{"formula": "CaIrP", "sg": "P213", "xc": "r2SCAN meta-GGA", "D(E) averaged from about 0.4 eV below to about 0.4 eV above EF [states/eV per atom]": 0.231}
{"formula": "MgAu7Al2", "sg": "I4/mmm", "xc": "DFT (PBEsol)", "D(E) averaged from about 0.2 eV below to about 0.2 eV above EF [states/eV per atom]": 0.288}
{"formula": "ZnMoO4 (zinc molybdate)", "sg": "C2/m", "case": "oxygen-site fluorine (F_O) (site 3 of 5), on 1 of 16 sublattice sites", "xc": "HSE06 hybrid DFT", "energy of substitution [eV]": 0.2}
{"formula": "AgCuAl2Se4", "sg": "I-42m", "case": "(100)-oriented surface, 8.4 Å thin film", "xc": "HSE06 hybrid DFT", "calculated energy band gap [eV]": 1.5}
{"formula": "InGa4Bi", "sg": "P6/mmm", "case": "(11-20)-oriented surface, 9.5 Å thin film", "xc": "HSE06 hybrid DFT", "remark": "doubtful: it includes the strain energy of another functional's geometry", "surface energy per unit area [J m⁻²]": 0.4}
{"formula": "K4ThO4", "sg": "C2/m", "case": "neutral oxygen self-interstitial (O_i), 27 atoms/cell", "xc": "r2SCAN meta-GGA", "total spin magnetic moment of the cell [μB]": 2, "maximum site-projected spin moment [μB]": 0.927}
{"formula": "hR24-tungsten triboride", "case": "boron-site carbon (C_B), on 1 of 24 sublattice sites", "xc": "LAK", "D(E) averaged from about 0.4 eV below to about 0.4 eV above EF [states/eV per atom]": 0.117}
{"formula": "Ti6NO2", "sg": "P-31m", "case": "neutral boron in an interstitial position (B_i), 27-atom supercell, referenced to the pure elements", "xc": "BLYP", "remark": "doubtful: it includes the strain energy of another functional's geometry", "formation energy [eV]": -0.1}
{"formula": "SrCaAg4Ge2S8", "sg": "P222", "xc": "evGW0@r²SCAN", "calculated energy band gap [eV]": 1.4}
{"formula": "Zr6CN2", "sg": "P-31m", "xc": "r²SCAN+SOC", "remark": "doubtful: it includes the strain energy of another functional's geometry", "enthalpy of formation [eV per atom]": -1.2}
{"formula": "NbSeTe", "sg": "R3m", "xc": "DFT-LDA", "D(E) averaged from about 0.2 eV below to about 0.2 eV above EF [states/eV per atom]": 0.972, "average vF [10⁵ m/s]": 2.223}
{"formula": "Hf3Rh2NiGa3", "sg": "P31m", "case": "neutral Ga-on-Hf antisite, 27-atom cell, from the pure elements", "xc": "rev-vdW-DF2", "remark": "doubtful: it includes the strain energy of another functional's geometry", "formation energy [eV]": 1.6}
{"formula": "La2AsBi", "sg": "R-3m", "xc": "DFT (PBEsol)", "enthalpy of formation [eV per atom]": -1.3}
{"formula": "FePt2", "sg": "I41/amd", "case": "(001)-oriented surface, 17.2 Å thin film", "xc": "DFT (PBEsol)", "D(E) averaged from about 0.2 eV below to about 0.2 eV above EF [states/eV per atom]": 0.859, "spin polarisation near the Fermi level [%]": -29.73, "maximum site-projected spin moment [μB]": 3.324}
{"formula": "WCr", "sg": "Pm-3m", "xc": "r2SCAN meta-GGA", "D(E) averaged from about 0.4 eV below to about 0.4 eV above EF [states/eV per atom]": 0.488}
{"formula": "angelellite (Fe4As2O11)", "xc": "r²SCAN+rVV10", "remark": "not the ground state", "calculated largest spacing between adjacent energy levels near the Fermi level [eV]": 0.491, "calculated energy gap between occupied and unoccupied states [eV]": 0.491}
{"formula": "RuRhAl4", "sg": "Cmmm", "xc": "RPA@r²SCAN", "mixing energy relative to RuAl2 and RhAl2 in the I4/mmm structure [meV per atom]": 35.82}
{"formula": "Zr4TiZn5", "sg": "P4/mmm", "case": "(101) surface, 12.7 Å film", "xc": "HSE06 hybrid DFT", "calculated energy band gap [eV]": 0.0}
{"formula": "V3Al2C", "sg": "P4132", "case": "carbon-site boron (B_C), on 1 of 4 sublattice sites", "xc": "HSE06 hybrid DFT", "energy of substitution [eV]": 0.4}
{"formula": "Ca2H3Br", "sg": "P-3m1", "case": "(10-10)-oriented surface, 10.0 Å thin film", "xc": "HSE06 hybrid DFT", "EA [eV]": 1.2}
{"formula": "CdGa2SiO6", "sg": "P-3m1", "case": "neutral gallium vacancy defect (Vac_Ga), 40 atoms/cell", "xc": "r2SCAN meta-GGA", "average displacement of first-nearest-neighbor atoms away from the defect site [Å]": 0.068, "max. displacement of host atoms [Å]": 0.085}
{"formula": "Cs2ZnSi", "sg": "Cmcm", "xc": "vdW-DF3-opt1", "hole effective mass (harmonic mean over directions) [m0]": 0.522}
{"formula": "Ta5Mo4Ni", "sg": "P4/mmm", "case": "(110)-oriented surface, 9.0 Å thin film", "xc": "BEEF-vdW", "remark": "doubtful: it includes the strain energy of another functional's geometry", "surface energy per unit area [J m⁻²]": 2.7}
{"formula": "MoGaO4", "sg": "I41md", "case": "(110)-oriented surface, 4.6 Å thin film", "xc": "r2SCAN meta-GGA", "surface energy per unit area [J m⁻²]": 1.1}